DFT results

Sc2O (#227) by PBEsol → shear modulus 49 GPa, Young's modulus 128 GPa